Calculated properties

* CHC(O)CHCC/Rh(100): rev-vdW-DF2 q_Bader(ads) -0.86 e, adsorbate-induced work function change, one adsorbate per 1.16 nm² -0.21 eV, upper end of the adsorbate's harmonic vibrational spectrum 3074 1/cm
* CHCHCHCHC* on Si-terminated Mo5Si3(110): rev-vdW-DF2 q_Bader(ads) -2.42 e, adsorbate-induced work function change, one adsorbate per 1.01 nm² -0.51 eV, upper end of the adsorbate's harmonic vibrational spectrum 3068 1/cm
* MoO2(acac)2 on Mo(110) with 9.1 O/nm² preadsorbed, 1.75 nm² cell, acac: acetylacetonate: rev-vdW-DF2 q_Bader(ads) -1.97 e, change in work function due to adsorption -0.90 eV, upper end of the adsorbate's harmonic vibrational spectrum 3122 1/cm
* SF6 on the OH/H-terminated Si0.5Ge0.5(100) surface (OH on each dimer's Si, H on its Ge, on alternate sides of the row), coverage 0.82 per nm², intact: r2SCAN+rVV10 (remark: one random arrangement of the alloy; at best metastable, as a reacted form is lower in r2SCAN+rVV10) total Bader charge summed over the adsorbate atoms, net of nuclear charge -0.03 e, vacuum-level change caused by the adsorbate 0.02 eV
* CCHCH2CHCCHCO/Pt(111): rev-vdW-DF2 q_Bader(ads) -0.27 e, adsorbate-induced work function change, one adsorbate per 1.29 nm² -0.71 eV, upper end of the adsorbate's harmonic vibrational spectrum 3031 1/cm
* InMe3 adsorbed on hydroxylated tetragonal SrTiO3(001), SrO-ended, with 3.3 OH that bridge two Sr and 3.3 lattice OH per nm², coverage 0.83 per nm², intact: r2SCAN+rVV10 (remark: the real surface's reconstruction is left out; the surface is metastable, as it has a lower form; a bond of the surface opens) total Bader charge summed over the adsorbate atoms, net of nuclear charge -0.13 e, vacuum-level change caused by the adsorbate 0.49 eV
* SiH2Cl2/NiSi2(111) (Si termination, CH2CHCH2 precoverage 5.2 nm⁻²), 1.15 nm² cell: rev-vdW-DF2 (remark: the surface itself rearranges; the layer has a lower arrangement that the search missed; the search may have missed a lower arrangement of the layer) q_Bader(ads) 0.00 e, change in work function due to adsorption -0.07 eV, upper end of the adsorbate's harmonic vibrational spectrum 2215 1/cm
* adsorbed OH on Si-terminated Mo3Si(110) carrying 11.8 pre-adsorbed O per nm², 1.35 nm² cell: rev-vdW-DF2 (remark: the surface itself rearranges; the layer has a lower arrangement that the search missed) q_Bader(ads) -0.78 e, change in work function due to adsorption -0.29 eV, upper end of the adsorbate's harmonic vibrational spectrum 3753 1/cm